{"compound": "slab model of the monoclinic HfO₂ (111) surface (P21/c, free-standing, 6 cation layers)", "system": "bare, doped with 2 N for O and 1 O vacancy per 49 Å² cell, dopants in the second cation layer", "method": "one-shot HSE06 on r2SCAN+rVV10 orbitals and geometries", "remark": "the same calculation in r2SCAN+rVV10 missed its lab check; includes a lasting rearrangement of the host; includes a move of the O vacancy to the surface", "seg. energy w.r.t. film centre (negative = favourable) [eV per N]": -0.373}
{"compound": "substrate-free GeO₂ film (tetragonal rutile, P42/mnm) with (110) orientation and 6 layers of cations", "system": "2×1 cell, bare, 2 N and 1 V_O per 36 Å² cell with N substituted for O, dopants in the second cation layer", "method": "one-shot HSE06 on r2SCAN+rVV10 orbitals and geometries", "remark": "the same calculation in r2SCAN+rVV10 missed its lab check", "seg. energy w.r.t. film centre (negative = favourable) [eV per N]": -0.260}